First-principles data

hybrid DFT (HSE06) run on Cs3SnF5 [Ibam] finished: computed energy band gap = 3.0 eV
DFT (r2SCAN) run on Ba3SrIn2Ta2O12 [Pn-3m] finished: volume = 14 Å3/atom
r2SCAN+U run on Cs4Ti3Cl10 [Cmce], neutral titanium vacancy defect (VTi), Ti-rich regime finished: defect formation enthalpy ΔHf = 1.4 eV
r2SCAN+rVV10 run on Hf2B3Sb [C2/m], spin-restricted finished: computed energy band gap = 0.0 eV
DFT (r2SCAN) run on CaAl2ThO6 [R32] finished: E_f = -3.6 eV/atom
r2SCAN+rVV10 run on InHf2GeTe2 [P-3m1] finished: area fraction of {0001} facets in the Wulff shape = 49 %
vdW-DF3-opt2 run on ZrTiSe4 [P2/m], (001) surface finished: E_surf = 0.2 J/m^2
DFT (r2SCAN) run on rubidium dititanate (Rb2Ti2O5) [C2/m] finished: volume = 19 Å3/atom